DFT results

r2SCAN and HSE06 run on BaRhTeO6 (space group P312) (remark: signs depend on the cell's orientation) finished: piezoelectric coefficient d14 = -3.6 pC/N, piezoelectric coefficient d22 = -2.8 pC/N
r2SCAN+rVV10 run on Mg4Te3Se (space group P-4m2) finished: energy above the convex hull = 19 meV per atom, E_coh = 3.31 eV atom⁻¹, volumetric mass density = 3.70 g/cm3, formation energy per atom including spin-orbit coupling = -1.114 eV atom⁻¹
r²SCAN run on SrCd2P2 (space group P-3m1) finished: phonon cutoff frequency = 296 cm^-1, frequency of the highest longitudinal optical (LO) mode at the Γ point = 293 cm^-1, centroid of the phonon DOS = 156 cm^-1, Debye temperature ΘD based on the mean phonon frequency ⟨ω⟩ = 300 K, max. phononic bandgap width = 22 cm^-1, zero-point energy = 29.1 meV per atom
r²SCAN run on HfZrC2 (space group P4/mmm), absolute temperature 600 K finished: percentage ratio of third-order to harmonic forces under classical thermal sampling = 13, four-phonon share of heat-carrying phonon scattering in per cent = 9, wave-like tunneling share of κL in percent = 1
r²SCAN run on langasite-type barium tantalum gallium silicate finished: √⟨u²⟩ per Cartesian component for Ba at 0 K = 0.037 Å, √⟨u²⟩ per Cartesian component for Ga at 0 K = 0.037 Å, √⟨u²⟩ per Cartesian component for Ta at 0 K = 0.029 Å, √⟨u²⟩ per Cartesian component for Si at 0 K = 0.042 Å, √⟨u²⟩ per Cartesian component for O at 0 K = 0.059 Å
r²SCAN run on Na3ReO5 (space group P3121) finished: ε(0) = 10.2
r2SCAN+rVV10 run on Na(CH4ON2)Cl·H2O (space group C2) finished: vibrational Helmholtz free energy at 50 K = 193 meV per atom, vibrational Helmholtz free energy at 100 K = 192 meV per atom, vibrational Helmholtz free energy at 200 K = 183 meV per atom, vibrational Helmholtz free energy at 298 K = 169 meV per atom, vibrational Helmholtz free energy at 600 K = 101 meV per atom, vibrational Helmholtz free energy at 1000 K = -29 meV per atom
r²SCAN run on LiUO2(BO3) (space group P21/c), absolute temperature 300 K finished: median heat-carrier MFP = 34 nm, median heat-carrier speed = 2.2 km s⁻¹, median phonon scattering time for heat-carrying modes = 11 ps
r2SCAN + spin-orbit coupling run on V2MoO8 (space group C2/m) (remark: The undoped crystal's own electrons and holes change the coefficient by 10 μV/K or more up to 10²⁰ per cm³ at 300 K, up to 10²¹ at 600 K and up to 10²¹ at 900 K, and the second set's often at heavier doping and lower temperature too. Those values, of which some even have their sign reversed, hang on the gap, and on giving electrons and holes the same relaxation time. r2SCAN usually makes a gap too narrow. HSE06 gives these bands a gap of 0.82 eV) finished: intrinsic thermopower along the third most conductive direction at 300 K = 502 μV/K, intrinsic thermopower along the third most conductive direction at 600 K = 473 μV/K, intrinsic thermopower along the third most conductive direction at 900 K = 449 μV/K
r²SCAN run on IGZO (ZnInGaO4) (space group R3m) (remark: signs depend on the cell's orientation) finished: linear EO (Pockels) coefficient r33 = -0.64 pm/V, linear EO (Pockels) coefficient r51 = 0.42 pm/V, linear EO (Pockels) coefficient r13 = -0.08 pm/V, linear EO (Pockels) coefficient r22 = 0.04 pm/V
r2SCAN + spin-orbit coupling run on Cu2CdSiTeSe3 (space group Cm), holes (remark: The undoped crystal's own electrons and holes change the coefficient by 10 μV/K or more up to 10¹⁸ per cm³ at 600 K and up to 10¹⁹ at 900 K, and the second set's often at heavier doping and lower temperature too. Those values, of which some even have their sign reversed, hang on the gap, and on giving electrons and holes the same relaxation time. r2SCAN usually makes a gap too narrow. HSE06 gives these bands a gap of 1.28 eV) finished: maximum power factor divided by relaxation time at 300 K = 16 ×10¹⁰ W/(m K² s), maximum power factor divided by relaxation time at 600 K = 45 ×10¹⁰ W/(m K² s), maximum power factor divided by relaxation time at 900 K = 67 ×10¹⁰ W/(m K² s)
r2SCAN+U run on Sr4FeRuO8 (space group Cmmm), absolute temperature 300 K finished: frequency at 50% cumulative lattice thermal conductivity = 63 cm^-1, frequency at 90% cumulative lattice thermal conductivity = 238 cm^-1